Simulation summary

r2SCAN+rVV10 run on NbN/o-Hf₀.₅Zr₀.₅O₂/NbN stack in short circuit ((001)-oriented Pca2_1 film, Nb-terminated (111) electrodes), 8 cation planes thick, ordered alloy, rock-salt NbN strained to fit the film, abrupt single-domain model, polarization counted from cubic fluorite, polarized from bottom to top, with one O moved from the film's outermost layer into the electrode at the top interface, one per 79 Å², neutral cell (remark: this method missed its lab check; an electrode reconstructed; includes a change in the film far from the defect) finished: energy cost of moving the O atom from the film into the electrode = 2.46 eV